CuAgSiSe3 (space group P1) by r2SCAN → volume 23 Å^3/atom
GaInSe2 (space group P-1) by r2SCAN → volume 28 Å^3/atom
CaBa5 (space group Amm2) by r2SCAN → volume 61 Å^3/atom
Zr2O (space group P-3m1) by SevenNet-l3i5 (machine-learned potential) (remark: doubtful: it relaxed to a cell whose proportions differ from the given one's by over 8%) → volume 16 Å^3/atom